Simulation summary

Formula & Case & Method & Remark & Result \\
\hline
reaction Rh(Me-amd)* → Rh(CH3NC(CH3)NCH2)* + H* on Rh(111) & Me-amd: N,N'-dimethylacetamidinate & optB88-vdW//rev-vdW-DF2 & the same calculation in rev-vdW-DF2 missed its lab check & activation barrier from the adsorbed reactant 0.69 eV \\
the reaction Al(Me-amd)(CH3)2* → Al(CH3)2* + Me-amd* on Ru(10-11) & Me-amd: N,N'-dimethylacetamidinate & rev-vdW-DF2 & this method missed its lab check & activation barrier from the adsorbed reactant 0.40 eV; energy of the transition state relative to the gas-phase reactant -2.71 eV \\
reaction SiCH3* → CH3* + Si* on Si-terminated tetragonal MoSi2(112) & - & optB88-vdW//rev-vdW-DF2 & the same calculation in rev-vdW-DF2 missed its lab check; the surface itself rearranges & activation barrier from the adsorbed reactant 1.04 eV \\
the reaction cyclo[CH2CH2CHCHCH]* → CpH* + H* on Mo(110) & - & optB88-vdW//rev-vdW-DF2 & the same calculation in rev-vdW-DF2 missed its lab check & activation barrier from the adsorbed reactant 0.20 eV \\
reaction SiHCH$_{2}$CHCH$_{2}$* → CH$_{2}$CHCH$_{2}$* + SiH* on Si-terminated PtSi(011) (axes b < a < c) & - & r²SCAN+rVV10//rev-vdW-DF2 & the same calculation in rev-vdW-DF2 missed its lab check; the saddle has no imaginary mode on a rigid slab & activation barrier from the adsorbed reactant 0.77 eV \\
transfer of one hydrogen atom from adsorbed MoO(NH)(OH) to the Mo/N-terminated β-Mo$_{2}$N(001) surface to leave adsorbed MoO(OH)N & - & optB88-vdW//rev-vdW-DF2 & the same calculation in rev-vdW-DF2 missed its lab check & activation barrier from the adsorbed reactant 0.95 eV \\
CH$_{2}$CH(CH$_{2}$)OH* → CH$_{2}$C(CH$_{2}$)OH* + H* on Ir(111) & - & r²SCAN+rVV10//rev-vdW-DF2 & the same calculation in rev-vdW-DF2 missed its lab check & activation barrier from the adsorbed reactant 0.63 eV \\
loss of one H atom from adsorbed CH$_{3}$OH to the surface, forming CH$_{3}$O* and H*, on Si-terminated Mo$_{5}$Si$_{3}$(110) & - & RPBE//rev-vdW-DF2 & - & activation barrier from the adsorbed reactant 0.52 eV; energy of the transition state relative to the gas-phase reactant 0.58 eV \\
loss of one F atom from adsorbed SiF$_{3}$ to the surface, forming SiF$_{2}$* and F*, on Si-terminated CoSi$_{2}$(111) & - & rev-vdW-DF2 & this method missed its lab check & activation barrier from the adsorbed reactant 0.67 eV \\
Ta(NH)Br$_{5}$* → Ta(NH)Br$_{4}$* + Br* on the N-terminated ε-TaN(10$\bar{1}$1) surface & - & rev-vdW-DF2 & this method missed its lab check & activation barrier from the adsorbed reactant 0.02 eV \\
Cu(111)-mediated dissociation SiHN(C(CH$_{3}$)(NCH(CH$_{3}$)$_{2}$))(CH(CH$_{3}$)$_{2}$)_ad → SiN(C(CH$_{3}$)(NCH(CH$_{3}$)$_{2}$))(CH(CH$_{3}$)$_{2}$)_ad + H_ad & - & RPBE//rev-vdW-DF2 & - & activation barrier from the adsorbed reactant 0.31 eV \\
Al(C$_{2}$H$_{5}$)$_{3}$* → Al(C$_{2}$H$_{5}$)$_{2}$* + C$_{2}$H$_{5}$* on Al-terminated Al$_{3}$Ta(110) & - & RPBE//rev-vdW-DF2 & it probably has a faster way to split; an earlier saddle may be higher; the top lies below the separated reactants or products & activation barrier from the adsorbed reactant -0.05 eV; energy of the transition state relative to the gas-phase reactant -0.10 eV \\
IrH(PF$_{3}$)$_{2}$* dissociation into IrH(PF$_{3}$)* and PF$_{3}$* on the Al/Ir-terminated IrAl(110) surface & - & rev-vdW-DF2 & this method missed its lab check; only an estimate, as no saddle converged & activation barrier from the adsorbed reactant 0.94 eV \\
the reaction Ti(Cp)* → Ti(cyclo[CCHCHCHCH])* + H* on Al-terminated γ-TiAl(110) & - & optB88-vdW//rev-vdW-DF2 & the same calculation in rev-vdW-DF2 missed its lab check & activation barrier from the adsorbed reactant 1.80 eV \\
dissociation step *CHCHCHCHCHCHCCH → *CHCHCHCHCCH + *C$_{2}$H$_{2}$ on the Al-terminated (001) facet of theta-phase CuAl$_{2}$ & - & r²SCAN+rVV10//rev-vdW-DF2 & the same calculation in rev-vdW-DF2 missed its lab check; the surface itself rearranges & activation barrier from the adsorbed reactant 1.64 eV \\
Ti(NH$_{2}$)Br$_{2}$* → Ti(NH)Br$_{2}$* + H* on N/Ti-terminated TiN(100) & - & optB88-vdW//rev-vdW-DF2 & the same calculation in rev-vdW-DF2 missed its lab check & activation barrier from the adsorbed reactant 1.03 eV \\